At the PBEsol level, the (10-11) CrTa<sub>12</sub> surface in R-3m, no. 166 (4.6-Å-thick slab) shows a work function of 4.15 eV. At the r²SCAN level, the (100) SnSc<sub>2</sub>O<sub>2</sub> surface in I4/mmm, no. 139 (5.3-Å-thick slab) shows a work function of 3.54 eV. At the AM05 level, the (010) surface of Ca3Pd2Sn3 in C2/m (9.2 Å film) (remark: doubtful: the cells may differ in a second way, such as a distortion that only some of them made, so their differences needn't come from the stated change) shows a work function of 2.20 eV. At the rev-vdW-DF2 level, the (10-10) Rh<sub>3</sub>La<sub>2</sub>Ge surface in P6<sub>3</sub>/mmc, no. 194 (9.7-Å-thick slab) shows a work function of 3.13 eV. According to r²SCAN+SOC, the (110) Mo<sub>4</sub>Ta<sub>5</sub> surface in I4/mmm, no. 139 (6.8-Å-thick slab) has a work function of 4.78 eV. At the r²SCAN+D4 level, the (001) Ga<sub>3</sub>La surface in C2/m, no. 12 (6.9-Å-thick slab) shows a work function of 4.02 eV. At the HSE06 level, the (001) GaCuMg<sub>4</sub> surface in C2/c, no. 15 (7.2-Å-thick slab) shows a work function of 3.68 eV. According to LDA, the (100) Al<sub>5</sub>Ti surface in Cmmm, no. 65 (7.9-Å-thick slab) has a work function of 4.52 eV. According to HISS, the (10-10) Ni<sub>5</sub>Cr surface in P-62m, no. 189 (3.7-Å-thick slab) (remark: doubtful) has a work function of 4.25 eV. According to r²SCAN+rVV10, the (101) surface of TiZn in P4/mmm (18.0 Å film) has a work function of 4.47 eV. At the PBEsol level, the (100) WTaN surface in P4/nmm, no. 129 (9.2-Å-thick slab) shows a work function of 4.04 eV. At the rVV10 level, a sheet of WSeTe in C2/m (4 layers) shows a work function of 4.75 eV. According to WC, a (110) film of WTa<sub>2</sub> (thickness ≈ 9 Å, indexed as {611} in the underlying cubic cell, Mn substituted for the outermost W) has a work function of 3.96 eV. At the PBEsol level, the (101) RhLaBa<sub>2</sub> surface in P4/nmm, no. 129 (8.0-Å-thick slab) shows a work function of 2.46 eV. According to HSE06, the (110) GaRh<sub>2</sub>Ta surface in P4/mmm, no. 123 (4.1-Å-thick slab) (remark: doubtful) has a work function of 4.39 eV. At the HSE06 level, a (10-10) film of YBa<sub>2</sub>S<sub>3</sub> (film thickness ~14 Å, plane indexed on the ordered lattice, Sr replacing the outermost Ba atoms) shows a work function of 3.11 eV. At the PBEsol level, the (100) Be<sub>4</sub>B surface in P4/nmm, no. 129 (5.0-Å-thick slab) shows a work function of 4.84 eV. At the HSE06 level, the (110) surface of Ru2PtNiAl4 in P4mm (6.4 Å film) shows a work function of 4.90 eV. According to PBEsol, the (11-20) AlGaPd<sub>2</sub>Mg<sub>4</sub> surface in P-6m2, no. 187 (10.9-Å-thick slab) has a work function of 4.25 eV. According to HSE06, the (001) surface of Ti2Sn in Cmcm (11.1 Å film) has a work function of 4.17 eV. At the r²SCAN+SOC level, the (0001) Ni<sub>9</sub>Ti<sub>2</sub>Zr surface in R-3m, no. 166 (6.2-Å-thick slab) shows a work function of 4.93 eV. At the PBEsol level, the (010) Sn<sub>2</sub>Al<sub>2</sub>La<sub>3</sub> surface in Immm, no. 71 (9.1-Å-thick slab) shows a work function of 3.46 eV. According to r²SCAN+SOC, the (010) surface of ZrPt6Zn5 in Cmmm (6.0 Å film) has a work function of 4.73 eV. According to r²SCAN+D3(BJ), the (001) SnNb surface in Cmcm, no. 63 (4.4-Å-thick slab) has a work function of 4.13 eV.